Calculated properties

[HSE06 ΔSCF on r²SCAN+rVV10 geometries] CH₃-functionalized a-SiO₂ with 4.1 Si-CH₃ sites per nm², F atom (bonded to Hf; F-Hf 1.90 Å; one of 2 alike) of intact adsorbed HfF4, coverage 0.69 per nm² (remark: its lab check passed, but had no case like this; one small patch, and a learned potential made the glass): F 1s core ionization energy (relative to the vacuum level of the surface with no adsorbate, calibrated using one experimental peak) = 689.78 eV